- KIn₂TiCl₆ (P1̄, #2): r2SCAN+U+rVV10 site-projected magnetic moment of Ti 0.83 μB
- Sr₂NiSbO₆ (C2/m, #12): r2SCAN+U site-projected magnetic moment of Ni 1.20 μB
- K2U2VSe6 (C2/m): r2SCAN+rVV10 site-projected magnetic moment of U 2.13 μB, site-projected magnetic moment of V 2.36 μB
- SrPuO₂(TeO₃)₂ (C2/m, #12): r2SCAN+rVV10 site-projected magnetic moment of Pu 1.67 μB
- Ba₂CaSbO₆ (R3̄, #148): r²SCAN site-projected magnetic moment of O 0.16 μB
- Tl₂Cr₃Se₆ (C2/m, #12): r²SCAN site-projected magnetic moment of Tl -0.03 μB
- EuCu₂SiS₄ (I4̄2m, #121): r²SCAN site-projected magnetic moment of Eu 6.85 μB
- Sc₄FeBi (C2/c, #15): r²SCAN site-projected magnetic moment of Fe -1.93 μB
- Y4PdGa (C2/c): r²SCAN site-projected magnetic moment of Ga -0.06 μB
- K2GeVF6 (P-1): r2SCAN+U site-projected magnetic moment of V 2.27 μB
- Na₄VSe₄ (P4₂/nmc, #137): r2SCAN+rVV10 site-projected magnetic moment of V 0.98 μB
- Ca4GeBi (C2/c): r²SCAN site-projected magnetic moment of Bi 0.03 μB
- Fe₂Co₅ (C2/m, #12): r²SCAN site-projected magnetic moment of Fe 3.00 μB
- Mn₃Fe₉Co (P1, #1): r²SCAN site-projected magnetic moment of Co 2.00 μB
- C10H6Br2Cl2CuI2N2 (C2/c): r2SCAN+rVV10 site-projected magnetic moment of Cu 0.59 μB, site-projected magnetic moment of N 0.05 μB, site-projected magnetic moment of Cl 0.08 μB
- PdAm(IO3)4 (P1): r²SCAN site-projected magnetic moment of Pd 0.53 μB, site-projected magnetic moment of Am 5.69 μB
- Co₅Cu (Amm2, #38): r²SCAN site-projected magnetic moment of Cu 0.06 μB
- NbCo₇ (Fm3̄m, #225): r²SCAN site-projected magnetic moment of Nb -0.49 μB
- CrMnZn (Imm2, #44): r²SCAN site-projected magnetic moment of Cr -3.23 μB, site-projected magnetic moment of Mn 3.70 μB
- SrFeCr₂O₈ (C2/m, #12): r2SCAN+U site-projected magnetic moment of Fe 3.45 μB, site-projected magnetic moment of Cr 0.03 μB
- Rb₂KNpCl₆ (P2₁/c, #14): r2SCAN+U site-projected magnetic moment of Np 3.70 μB
- MnNi₆Pt₅ (Cmmm, #65): r²SCAN site-projected magnetic moment of Mn 3.79 μB
- Ag₆TaF₁₂ (R3̄, #148): r²SCAN site-projected magnetic moment of Ag 0.11 μB
- Co₃Ga (I4/mmm, #139): r²SCAN site-projected magnetic moment of Ga -0.04 μB
- SrPa2F11 (Ibam): r²SCAN site-projected magnetic moment of Pa 0.40 μB
- LaEuIr2B2N2 (P4mm): r²SCAN site-projected magnetic moment of Eu 6.45 μB
- MnGaRhO₆ (P4₂nm, #102): r2SCAN+U site-projected magnetic moment of Mn 2.60 μB, site-projected magnetic moment of Rh -0.80 μB
- Ni₃Pt₂ (I4/mmm, #139): r²SCAN site-projected magnetic moment of Pt 0.28 μB
- Tl3MnSe4 (I-43m): r2SCAN+rVV10 site-projected magnetic moment of Mn 2.58 μB, site-projected magnetic moment of Se -0.11 μB
- inverse Heusler Mn2NiGa (F-43m): r²SCAN site-projected magnetic moment of Ni 0.14 μB
- HfCo₆P₄ (P6̄m2, #187): r²SCAN site-projected magnetic moment of Hf 0.09 μB
- Cu₂PS₄ (I4̄2m, #121): r²SCAN site-projected magnetic moment of Cu 0.20 μB, site-projected magnetic moment of S 0.06 μB